First-principles data

Within r2SCAN meta-GGA, the Y-Co-Ag compound Y$_5$Co$_2$Ag$_2$ (space group P$\bar{1}$) is found to have a calculated band-gap energy of 0.00 eV.